DFT results

* gas-phase reaction Si(OMe)3(O2CH) → SiH(OMe)3 + CO2: ωB97M-V//PBE0-D3(BJ) (remark: not checked against measurements) single-step enthalpy barrier at 298 K 229.9 kJ/mol, Δ‡G (one step, 298 K, 1 bar) 235 kJ/mol, Δ‡G (one step, 500 K, 1 bar) 237 kJ/mol, Δ‡G (one step, 700 K, 1 bar) 239 kJ/mol
* an isolated pair of neutral As and Au atoms, lowest electronic state found: scalar-relativistic r2SCAN energy of the second-lowest electron configuration found relative to the lowest at r = 0.35 Å 0.03 eV, energy of the second-lowest electron configuration found relative to the lowest at r = 1 Å 0.73 eV, energy of the second-lowest electron configuration found relative to the lowest at r = 1.1 Å 0.82 eV, energy of the second-lowest electron configuration found relative to the lowest at r = 1.2 Å 1 eV, energy of the second-lowest electron configuration found relative to the lowest at r = 1.3 Å 0.99 eV, energy of the second-lowest electron configuration found relative to the lowest at r = 1.4 Å 0.98 eV
* clean W(110), Co atom (in C6H5CoO; bonded to 6 C, and to 3 W of the surface) of reacted CoCp(CO)2 (split into C6H5CoO (on W) and CO (on W)), coverage = 0.88/nm2: RPBE ΔSCF on r2SCAN+rVV10 geometries (remark: its lab check passed, but had no case like this; its calibration, in a metal, may not carry over; other products may be lower; less sure for a transition metal in a compound) Co 2p3/2 core-level binding energy (CLBE, Fermi-level reference, aligned to one measured peak) 778.90 eV
* sinoite (disilicon dinitride oxide), Al_Si–H_i pair, charge -1, spin 1/2, about C1 symmetry, nucleus: H with 2 O at 2.39 to 2.46 Å and 2 N at 2.46 to 2.55 Å, part of the defect and with the most spin: HSE06 (remark: this charge is never the stable one) isotropic ¹H HFCC a_iso 1409 MHz, T(¹H) (A∥ = A_iso + 2T) -0.90 MHz, site spin magnetisation (Voronoi-cell integration) 0.848 electrons, atomic s spin population ρ_s (PAW sphere) 0.377 electrons
* hafnium monosilicide (space group Pnma), ideal stoichiometry: PBEsol + transition-state theory with r2SCAN vibrations (remark: the same calculation in r2SCAN missed its lab check on diffusion in compounds; a lower path may exist) -d ln D/d(1/k_BT) at 300 °C, D being the net-transport (not tracer) diffusivity of Hf along b 5.76 eV, base-10 logarithm of the net-transport diffusion coefficient of hafnium along [010], as distinct from its tracer value, in cm²/s at 100 °C -77.9, base-10 logarithm of the net-transport diffusion coefficient of hafnium along [010], as distinct from its tracer value, in cm²/s at 300 °C -50.8, base-10 logarithm of the net-transport diffusion coefficient of hafnium along [010], as distinct from its tracer value, in cm²/s at 400 °C -43.3
* (001)Si/SiO2 structure (model no. 4), O atom (bonded to 1 Si at 1.53 Å; 0.0 Å from the defect's centre; 7.5 Å into the amorphous SiO2 from the interface) at an O dangling bond (backed by one Si) (charge -1; 7.5 Å into the amorphous SiO2 from the interface) in a stack: HSE06 (remark: one small model of the interface) IAO partial charge on O in the ground state -1.04 e
* TiO2 (anatase, 8 f.u.) with Y on 2 of the Ti sites and Cl on 2 of the O sites, lowest-energy configuration in the search, zero-stress geometry, symmetry P-1: HSE06 on r2SCAN+rVV10 geometries (remark: not checked against measurements; functionals give different forms of the anatase cell) calculated E_g 4.1 eV
* Al on N's site in a stack of monoclinic HfO2(010) between TiN(001) electrodes with 7.5 more O per nm², in the electrode's outer plane at interface 1, at a site bonded to 5 Ti, 9.4×10¹³ per cm²: HSE06 (remark: one site in one model; the defect moves or rebonds away from this site; includes another atom's leaving its site; includes a wider rearrangement of the stack; a hybrid's energy for a metal is a doubtful reference; not checked against measurements) formation energy at the electrode's Fermi level (against fcc Al and N2 molecules) -2.73 eV
* (111) surface of TiN with a full oxygen overlayer where the next nitrogen layer would lie and hydrogen on every third oxygen atom, F atom (in F2N; bonded to N; accepting an H bond from O) of reacted NF3 (split into F2N (on Ti) and F (on Ti)), coverage = 1.08/nm2: PBEsol ΔSCF on r2SCAN+rVV10 geometries (remark: not checked against measurements; an idealized termination; other products may be lower) F 1s binding energy plus the adsorbate-free surface's work function minus the 1s binding energy of F bonded to N in gaseous NF3 -4.80 eV
* gas-phase formation of Ti(SiHCl2)I3 and HI from TiI4 and SiH2Cl2 by silylation: ωB97X-D3(BJ) ΔS_rxn at 298 K and 1 bar -0.1 J/(mol K), change in zero-point energy on reaction -8.0 kJ/mol
* H-passivated Si(100)-2×1 (one H on every dimer atom) after an uptake of 0.8 HCl/nm², recoil ejection of H from the surface, H atom 0.49 Å below the topmost atom, with 1 H-Si bond to the surface, 3.693 eV recoil along the outward surface normal, 1.18 nm² cell, 0 K, single trajectory: r2SCAN molecular dynamics perpendicular kinetic energy E_⊥ of H at 2.14 fs 2.59 eV, perpendicular kinetic energy E_⊥ of H at 4.95 fs 1.17 eV, perpendicular kinetic energy E_⊥ of H at 9.2 fs 0.51 eV, perpendicular kinetic energy E_⊥ of H at 15.28 fs 0.25 eV
* thermal ALD Ir on Ir(111) (pulse sequence Ir(EtCp)(CO)2 → HI → H2), doses: 10 Pa for 2 s then 100 Pa for 10 s then 100 Pa for 10 s, with 5 s purges: a mean-field microkinetic model on RPBE//rev-vdW-DF2 (worse than guessing on published processes) (remark: this model missed its lab check; the precursor already loosens a ligand as it lands; the model has no sink for the precursor's carbon, so any that stays limits growth; no growth of Ir; that may be false, as this functional puts deposition too far uphill) net areal density of Ir atoms added per cycle at 100 °C 0.00 atoms/nm², net areal density of Ir atoms added per cycle at 200 °C 0.00 atoms/nm², net areal density of Ir atoms added per cycle at 300 °C 0.12 atoms/nm²